{"formula": "selenium disulphide", "sg": "Pa-3", "xc": "r2SCAN+D3(BJ)", "formation energy [eV/atom]": 0.49}